Simulation summary

Q: What does LDA give for Sc3RbCu2O6 (space group C2/m) (remark: doubtful: it includes the strain energy of another functional's geometry)?
A: The energy of mixing from ScCuO2 and ScRbO2 in the R-3m structure is 141.2 meV/atom.